| compound | space group | system | method | remark | VBM depth below vacuum [eV] |
|---|---|---|---|---|---|
| BaSrNF | R3m | (11-20) surface, 7.7 Å film | DFT (PBEsol) | - | 2.17 |
| ordered GaTe₀.₅Se₀.₅ | - | 2D form | MS2 | doubtful | 5.66 |
| SiGe | R-3m | (11-20) surface, 3.9 Å film, hydrogen-capped | DFT (PBE) | - | 4.98 |
| MgLa2TiO6 | P21/c | (010) surface, 11.1 Å film | BLYP | - | 5.60 |
| MgAl₂N₂ | R3̄m, no. 166 | (112̄0) face, d_slab = 4.5 Å | DFT (PBE) | - | 3.82 |
| Bi₂Se₃ | Pnma, no. 62 | (100) face, d_slab = 11.6 Å | HSE06 hybrid DFT | - | 5.58 |
| SnGe4STe4 | R3m | (11-20) surface, 6.3 Å film | WC | - | 4.78 |
| Bi2Sb2S3Te2Se | Cm | sheet, 2 layers | revPBE+D3(BJ) | doubtful | 4.63 |